| Crystal | Symmetry | Functional | Result |
|---|---|---|---|
| BiPdSnO6 | P-31c | DFT (r2SCAN) | permittivity at 633 nm (ε1) 6.2; permittivity at 633 nm (ε2) 4.9 |
| tetragonal HfPt4Zn2In | P4/mmm, no. 123 | DFT (r2SCAN) | unscreened plasma energy of free electrons 5.78 eV; least unscreened plasma energy over polarisations 1.96 eV; lowest plasmon 13.13 eV; sunlight absorbed by an opaque piece 41 %; daylight through a 10 nm film 24 %; width of hyperbolic range 0.00 eV |
| monoclinic Tl2TbBiSe4 | P2/m, no. 10 | r²SCAN+rVV10 | field gradient Vzz (Bi) 5.89 ×10²¹ V/m²; field gradient's asymmetry (Bi) 0.47; quadrupole coupling size (Bi) 60.1 MHz; highest NQR line (Bi) 9.84 MHz |
| TlAg2TaS4 | Ama2 | r²SCAN+rVV10 | mean Bader basin volume (Tl) 35.0 Å³; mean Bader basin volume (Ag) 21.8 Å³; mean Bader basin volume (Ta) 13.6 Å³; mean Bader basin volume (S) 30.1 Å³ |
| monoclinic MnAu2Zn6 | C2/m, no. 12 | DFT (r2SCAN) | sizes of spin moments (with spin-orbit coupling, Mn) 3.97 μB |
| CaBeSiO4 | Cm | DFT (r2SCAN) | electron density of states mass 0.55 m_e; effective density of conduction states at 300 K 1e+19 per cm³; distance to the next conduction band 2.08 eV; hole mass 1.9 m_e; hole density of states mass 2.3 m_e; effective density of valence states at 300 K 8.6e+19 per cm³ |
| tetragonal Ba2AgInO4 | P4/mmm, no. 123 | DFT (r2SCAN) | field gradient Vzz (In) 16.2 ×10²¹ V/m²; field gradient's asymmetry (In) 0.00; quadrupole coupling size (In) 302 MHz; highest NQR line (In) 50.4 MHz |
| monoclinic Zn2PdF8 | C2/m, no. 12 | DFT (r2SCAN) | field gradient Vzz (Zn) -2.93 ×10²¹ V/m²; field gradient's asymmetry (Zn) 0.29; quadrupole coupling size (Zn) 8.65 MHz; highest NQR line (Zn) 2.55 MHz |